compound; symmetry; method; result
Na2Ti4O9; C2/m; DFT (r2SCAN); energy offset between the first and second valence bands 0.00 eV
U(PO4)Cl; Cmcm; r2SCAN+U; magnetization 0.21 T
CuAu4Al3; I4/mmm; DFT (r2SCAN); "Im ε_inter at ħω = 0.5 eV 78; Im ε_inter at ħω = 0.75 eV 49; Im ε_inter at ħω = 1 eV 37; Im ε_inter at ħω = 1.25 eV 27; Im ε_inter at ħω = 1.5 eV 28; Im ε_inter at ħω = 2 eV 23"
Ta2O5; C2/m; DFT (r2SCAN); "effective mass of holes in the c direction 1.2 m_e; b-axis hole mass mh,b 2.5 m_e; mh* (∥ a) 20 m_e"
Sc3Ni8Sb; R3m; DFT (r2SCAN); "distance between nearest nickel atoms 2.39 Å; minimum scandium–nickel bond distance d_min 2.79 Å; minimum nickel–antimony bond distance d_min 2.83 Å"
Ba5Zn4Al; P4/mmm; DFT (r2SCAN); "λ at the reflectance dip 670 nm; reflectivity at the dip wavelength 54 %"
Fe2CoRuSb8; P2/m; DFT (r2SCAN); E_form -0.04 eV/atom
Ag3Cr(PO4)2; C2/m; r2SCAN+U; "MFA critical temperature Tc 10 K; paramagnetic Curie temperature θp -9.6 K; bandwidth of spin-wave excitations 1.8 meV; max. magnon speed 1.4 km/s"
FeCr(PO4)2; R3; r2SCAN+U; "electron occupation of the 3d subshell per iron atom 5.6; DOS-weighted average of E − E_VBM over occupied Fe 3d states -6.09 eV; electron occupation of the 3d subshell per chromium atom 4.0; DOS-weighted average of E − E_VBM over occupied Cr 3d states -2.79 eV; electron occupation of the 3p subshell per phosphorus atom 1.0; DOS-weighted average of E − E_VBM over occupied P 3p states -5.83 eV"
RuPt3; P4/mmm; DFT (r2SCAN); "mean Bader basin volume V_Bader of Ru 12.8 Å^3; mean Bader basin volume V_Bader of Pt 15.5 Å^3"
LaCu2Sn2; C2/m; DFT (r2SCAN); "Vzz(La) 4.24 ×10²¹ V/m²; electric field gradient asymmetry η at the lanthanum nucleus 0.53; absolute value of eQV_zz/h at the lanthanum nucleus 21.1 MHz; highest zero-field quadrupole resonance frequency of the La nuclei 4.39 MHz; Vzz(Cu) -0.95 ×10²¹ V/m²; electric field gradient asymmetry η at the copper nucleus 0.77"
Ge12Si17P3; P1; DFT (r2SCAN); resistivity–mean free path product along the worst axis 79.6 ×10⁻¹⁶ Ω m²
BaMgInAl2; Imm2; DFT (r2SCAN); "Ba-5d N(EF) per eV per Ba atom 0.51; In-5s N(EF) per eV per In atom 0.019; In-5p N(EF) per eV per In atom 0.43; Al-3p N(EF) per eV per Al atom 0.28"
KBaBP2O8; Cc; hybrid DFT (HSE06); calculated E_gap 7.20 eV
DyY3N4; Pm-3m; r2SCAN shifted to the HSE06 gap; "direct optical absorption coefficient α at λ = 589 nm 19 per μm; limiting efficiency of a 0.5-micrometre-thick solar cell based on the direct absorption spectrum 23.6 %"
BaCuO2; C2/m; r2SCAN+U; "Vzz(Ba) 13.3 ×10²¹ V/m²; electric field gradient asymmetry η at the barium nucleus 0.01; absolute value of eQV_zz/h at the barium nucleus 76.0 MHz; highest zero-field quadrupole resonance frequency of the Ba nuclei 38.0 MHz; Vzz(Cu) 20.0 ×10²¹ V/m²; electric field gradient asymmetry η at the copper nucleus 0.19"
PbSn2GeBr8; P2/m; r2SCAN+rVV10; "electron DOS effective mass 0.58 m_e; Nc at 300 K 1.1e+19 cm⁻³; energy difference between the first and second conduction bands 0.10 eV; hole effective mass mp* 0.71 m_e; DOS effective mass m*_DOS (holes) 0.77 m_e; valence-band effective DOS at 300 K 1.7e+19 cm⁻³"
Y6AuS5; C2/m; DFT (r2SCAN); elastic constant C46 21.9 GPa
BSF; Amm2; r2SCAN+rVV10; "linear pressure coefficient of Eg -196 meV/GPa; calculated ∂Eg/∂(ln V) 2.42 eV; calculated direct band gap deformation potential ∂Eg,dir/∂ln V 1.10 eV; bulk modulus 12.3 GPa"
ordered HfSe0.5S1.5; P-3m1; r2SCAN+rVV10; "electron occupation of the 5d subshell per hafnium atom 2.6; electron occupation of the 4p subshell per selenium atom 4.5; DOS-weighted average of E − E_VBM over occupied Se 4p states -2.19 eV; electron occupation of the 3p subshell per sulfur atom 4.6; DOS-weighted average of E − E_VBM over occupied S 3p states -2.67 eV"
Y3RhPt2In2Ge; Amm2; DFT (r2SCAN); "electron occupation of the 5s subshell per indium atom 1.1; centroid of the occupied In 5s PDOS (EF = 0) -5.94 eV; electron occupation of the 5p subshell per indium atom 2.2; centroid of the occupied In 5p PDOS (EF = 0) -2.59 eV; electron occupation of the 4s subshell per germanium atom 1.4; centroid of the occupied Ge 4s PDOS (EF = 0) -9.00 eV"
Zn2NiWO6; P21/c; r2SCAN+U; "electron DOS effective mass 2.0 m_e; Nc at 300 K 7.2e+19 cm⁻³; energy of the next same-spin conduction band above the lowest conduction band 0.00 eV; hole effective mass mp* 3.7 m_e; DOS effective mass m*_DOS (holes) 5.9 m_e; valence-band effective DOS at 300 K 3.6e+20 cm⁻³"
Sc8RhSn2; Immm; DFT (r2SCAN); atomic volume 22.3 A^3/atom
Nb3Pd2Cu; P4/mmm; DFT (r2SCAN); "Im ε_inter at ħω = 0.5 eV 81; Im ε_inter at ħω = 0.75 eV 76; Im ε_inter at ħω = 1 eV 54; Im ε_inter at ħω = 1.25 eV 40; Im ε_inter at ħω = 1.5 eV 33; Im ε_inter at ħω = 2 eV 19"